DFT results

Calculations on AlB3N2As2 (Cmm2) with GFN1-xTB (tight binding) (remark: doubtful: it relaxed to a cell whose proportions differ from the given one's by over 8%) yield a V/N of 11 Å³ per atom. Calculations on rhombohedral GaAl3P2Sb2 (No. 160) (+2.4% shear strain between [11-20] and [1-100]) with B3PW91 yield a calculated E_g of 0.8 eV. With MACE-MPA-0 (machine-learned potential), we obtain for tetragonal CaCo2Si2 (No. 139) (+1% uniaxial strain along [110]) a lowest ω_opt(Γ) (< 0 if imaginary) of 170.9 cm-1. With GGA-PBEsol, we obtain for orthorhombic TaAlRu3 (No. 63) (remark: without LO-TO splitting) an ω_max(Γ) of 338 cm-1. With rMS-RPBEl, we obtain for In6LuScO2 (Fm-3m) a near-Fermi-level density of states (DOS, window half-width ≈ 0.2 eV) of 0.764 states/eV per atom. Calculations on tetragonal BaMn2Sb2 (No. 139) (+1% uniaxial strain along [100]) with PBEsol+DMFT (remark: not the ground state) yield a largest long-lived d-shell local moment in the paramagnetic state of 3.548 Bohr magnetons and a maximum short-time (τ = 0) d-shell moment of 3.679 Bohr magnetons. Calculations on orthorhombic Y2Co2In (No. 71) with r²SCAN yield a lowest ω_opt(Γ) (< 0 if imaginary) of 114.0 cm-1. Calculations on rhombohedral GaAl3N4 (No. 160) (+2% biaxial strain in the (0001) plane) with BEEF-vdW yield a strain energy per atom of 11.96 meV per atom and a direction-averaged in-plane stress σ_ip (positive for tension) of 8.547 GPa. Calculations on orthorhombic TaNb2AsSb2 (No. 44) with PET-OMAD-S (machine-learned potential) yield a K_0 of 146 GPa. With HSE, we obtain for orthorhombic Sr3CaS4 (No. 65) a calculated E_g of 3.4 eV. Calculations on orthorhombic ScGa2 (No. 63) with HSE yield a calculated E_g of 0.0 eV. Calculations on tetragonal HfRu2Ti (No. 123) with r²SCAN yield a ρ_0λ along c of 18.44 10⁻¹⁶ Ω m².